Calculations on Ag2SrF4 [R-3m, no. 166] with HSE06 yield a theoretical smallest direct gap of 3.21 eV and a theoretical band gap with SOC of 2.90 eV.
With HSE06, we obtain for Zr4Y2O11 [Cm, no. 8] a theoretical smallest direct gap of 5.81 eV and a theoretical band gap with SOC of 5.63 eV.
With r2SCANh, we obtain for ZnMg2O3 [R3m, no. 160] a theoretical smallest direct gap of 3.51 eV, a volumetric mass density of 3.82 g cm⁻³ and a decomposition energy ΔEd (compound minus competing phases) of 84 meV per atom.
With r²SCAN, we obtain for LiHf2O6B [Pc, no. 7] a theoretical smallest direct gap of 4.85 eV.